DFT-PBEsol predicts that LaLuAl2O6 in P4/mmm has a formation energy of -3.33 eV per atom.
PET-OMat-S (machine-learned potential) gives rhombohedral AlAsIn$_4$Sb$_4$ in #160 (remark: without LO-TO splitting) a highest phonon wavenumber at q = 0 (without LO–TO splitting) of 290 1/cm.